DFT results

hexagonal CaAg2Zn3 [P6/mmm] by GGA-PBEsol -> density 6.96 g/cm³, energy above competing phases -6 meV/atom, states at Fermi level 0.42 per eV per atom
triclinic Zr6CuO [P-1] by r2SCAN+rVV10 -> density 6.83 g/cm³, energy above competing phases 92 meV/atom, cohesive energy 6.10 eV/atom, states at Fermi level 0.77 per eV per atom
hexagonal GdCl3 by r²SCAN -> density 4.46 g/cm³, energy above competing phases -806 meV/atom, cohesive energy 4.58 eV/atom [expt.: density 4.52 g/cm³]
tetragonal MgCd2ZnTe4 [I-4] by r2SCAN+rVV10 -> density 5.26 g/cm³, energy above competing phases 8 meV/atom, cohesive energy 2.66 eV/atom
monoclinic Fe7Ti3O15 [Cc] by r2SCAN+U -> density 4.95 g/cm³, energy above competing phases 30 meV/atom
cubic Cs3InF6 [Fm-3m] by r2SCAN+rVV10 -> density 4.64 g/cm³, energy above competing phases 20 meV/atom, cohesive energy 4.03 eV/atom
orthorhombic CaBiCrO5 [Pbca] by r2SCAN+U -> density 5.42 g/cm³, energy above competing phases 24 meV/atom
trigonal Zr2O [P-3m1] by r²SCAN -> density 6.83 g/cm³, cohesive energy 6.65 eV/atom, states at Fermi level 0.278 per eV per atom
rock salt BaO [Fm-3m] by r2SCAN+rVV10 -> density 6.06 g/cm³, cohesive energy 5.37 eV/atom [expt.: density 6.09 g/cm³ (halite, calculated from molar volume), cohesive energy 983 kJ/mol (298 K, standard enthalpy of atomisation)]
Ag2MgGeS4 [Pc] by r²SCAN -> density 4.09 g/cm³, energy above competing phases 0 meV/atom, cohesive energy 3.54 eV/atom
trigonal Ag18NiN6Se5O18 [P3] by r²SCAN -> density 6.57 g/cm³, energy above competing phases 380 meV/atom, cohesive energy 3.15 eV/atom
rhombohedral InSbTe3 [R3m] by r2SCAN+rVV10 -> density 6.40 g/cm³, energy above competing phases 15 meV/atom, cohesive energy 2.85 eV/atom
Zr27Ti26GeC54 [P-1] by r²SCAN -> density 5.86 g/cm³, energy above competing phases 103 meV/atom, cohesive energy 7.26 eV/atom, states at Fermi level 0.13 per eV per atom
rhombohedral Sc3VO6 [R-3] by r²SCAN -> density 4.08 g/cm³, energy above competing phases 9 meV/atom, cohesive energy 6.91 eV/atom
rhombohedral Bi3InS6 [R3m] by r²SCAN -> density 5.89 g/cm³, energy above competing phases 38 meV/atom, cohesive energy 3.17 eV/atom
tetragonal Ca2TiPt7As3 [I-4m2] by r²SCAN -> density 12.15 g/cm³, energy above competing phases 13 meV/atom, cohesive energy 5.32 eV/atom, states at Fermi level 0.33 per eV per atom
tetragonal Zn8AlSi7Sb16 [I-4] by HSEsol -> density 5.19 g/cm³, energy above competing phases 49 meV/atom
monoclinic Pb2CdO2I2 [C2/m] by r2SCAN+rVV10 -> density 7.59 g/cm³, energy above competing phases -15 meV/atom, cohesive energy 3.41 eV/atom
monoclinic In3Te2Se2 [C2/m] by r2SCAN+rVV10 -> density 6.44 g/cm³, energy above competing phases 35 meV/atom, cohesive energy 3.12 eV/atom, states at Fermi level 0.21 per eV per atom
Ag2GeTe2S [Cmc21] by r²SCAN -> density 5.70 g/cm³, energy above competing phases 50 meV/atom, cohesive energy 2.97 eV/atom
tetragonal Sc2Ni2Sn [P4/mbm] by r²SCAN -> density 6.44 g/cm³, energy above competing phases 12 meV/atom, cohesive energy 4.72 eV/atom, states at Fermi level 0.70 per eV per atom
monoclinic TiV2C3 [C2/m] by r²SCAN -> density 5.55 g/cm³, energy above competing phases 44 meV/atom, cohesive energy 6.83 eV/atom, states at Fermi level 0.46 per eV per atom
rhombohedral BiAsSe3 [R3m] by rev-vdW-DF2 -> density 6.67 g/cm³, energy above competing phases 30 meV/atom
tetragonal ordered Hf0.5Ti0.5N [P4/mmm] by r2SCAN+rVV10 -> density 9.96 g/cm³, energy above competing phases 48 meV/atom, cohesive energy 7.27 eV/atom, states at Fermi level 0.39 per eV per atom
tetragonal Ca2Pt7InP3 [I-4m2] by r²SCAN -> density 12.31 g/cm³, energy above competing phases -34 meV/atom, cohesive energy 5.30 eV/atom, states at Fermi level 0.31 per eV per atom
orthorhombic YMg3Ga2 [Immm] by r²SCAN -> density 3.85 g/cm³, energy above competing phases 38 meV/atom, cohesive energy 2.84 eV/atom, states at Fermi level 0.38 per eV per atom
ZrTi4N6 [C2/m] by r²SCAN -> density 5.20 g/cm³, energy above competing phases 84 meV/atom, cohesive energy 6.58 eV/atom, states at Fermi level 0.31 per eV per atom
tetragonal Sc4ZrN4 [I4/m] by r2SCAN+rVV10 -> density 4.70 g/cm³, energy above competing phases 54 meV/atom, cohesive energy 6.63 eV/atom, states at Fermi level 0.27 per eV per atom
orthorhombic Ti8Sn [Cmcm] by r2SCAN+rVV10 -> density 5.26 g/cm³, energy above competing phases 26 meV/atom, cohesive energy 4.89 eV/atom, states at Fermi level 0.72 per eV per atom
monoclinic Zr2Se2S [P21/m] by r2SCAN+D4 -> density 5.39 g/cm³, states at Fermi level 0.126 per eV per atom
orthorhombic Sr3Pt [Pnma], spin polarisation off by r²SCAN -> density 5.01 g/cm³, cohesive energy 3.30 eV/atom, states at Fermi level 0.569 per eV per atom
O3-NaCrO2 [R-3m] by r2SCAN+U -> density 4.37 g/cm³, energy above competing phases -162 meV/atom